Hf4PtSe6Te4 (P3m1), P substituting for Te (site 4 of 4), 8.33% P by rVV10 → mean density of states in a window of roughly ±0.4 eV centred on EF 0.234 states/eV per atom
tetragonal Sc5P4O (I4), vanadium incorporated on the scandium sublattice (13-fold site), 1 out of 15 by vdW-DF → mean density of states in a window of roughly ±0.4 eV centred on EF 0.260 states/eV per atom, electron spin polarization in an energy window around EF 18.21 %, net μ_spin per cell 2.314 μB, maximum spin magnetic moment on a single atom 2.115 μB